Calculated properties

Formula	Symmetry	Case	Functional	Remark	Result
LaCu2Sn2	P4/nmm	-	PBE	-	DOS within ~0.4 eV of EF 0.377 states/eV per atom
GaAl	Pm	neutral Al vacancy (next to 8 Al and 4 Ga), 32-atom cell	PBEsol	-	DOS within ~0.4 eV of EF 0.364 states/eV per atom
ZrCuSiAs	P4/nmm	zirconium-site hafnium, 1 in every 8 substituted	PBE	-	DOS within ~0.4 eV of EF 0.197 states/eV per atom
Ag2Cu2Al	I4mm	neutral Cu vacancy (8-fold site), 25-atom cell	PBEsol	-	DOS within ~0.4 eV of EF 0.275 states/eV per atom
L12 AgAu3	-	-	r2SCAN	-	DOS within ~0.4 eV of EF 0.256 states/eV per atom
TiAl2	Cmmm	-	PBEsol	-	DOS within ~0.4 eV of EF 0.485 states/eV per atom
C49-TiSi2	-	neutral missing silicon atom (8-fold site), 30-site supercell	PBEsol	-	DOS within ~0.4 eV of EF 0.330 states/eV per atom
CuAl7	P2/m	aluminum-site lead (site 2 of 5), 1 in every 28 substituted	PBEsol	-	DOS within ~0.4 eV of EF 0.398 states/eV per atom
Ni3Fe	I4/mmm	Pt substituting for Ni (site 1 of 2), 1 in 24	r2SCAN+rVV10	-	DOS within ~0.4 eV of EF 0.745 states/eV per atom; near-EF spin polarization -62.77 %; total spin magnetic moment of the cell 40.09 Bohr magnetons; maximum site-projected spin moment 3.095 Bohr magnetons
MnTe	P63/mmc	(11-20) slab, 6.3 Å thin film	PBE	not the ground state	DOS within ~0.4 eV of EF 0.669 states/eV per atom; near-EF spin polarization -7.12 %; maximum site-projected spin moment 3.863 Bohr magnetons
TiNbCN	P4/mmm	neutral titanium antisite on the niobium site, 32-site supercell	PBEsol	-	DOS within ~0.4 eV of EF 0.380 states/eV per atom
rock-salt InP	Fm-3m	-	PBE+D2	doubtful	DOS within ~0.4 eV of EF 0.497 states/eV per atom
PdPtSi2	Pmc21	-	LAK	-	DOS within ~0.4 eV of EF 0.237 states/eV per atom
orthorhombic PtSi	Pnma	neutral Pt vacancy, 32-atom cell	PBEsol	-	DOS within ~0.4 eV of EF 0.247 states/eV per atom
SnSiGeC	R3m	-	PBEsol	-	DOS within ~0.4 eV of EF 0.077 states/eV per atom
C14 HfAl2	P63/mmc	hafnium-site titanium, 1 in every 12 substituted	MS2	-	DOS within ~0.4 eV of EF 0.354 states/eV per atom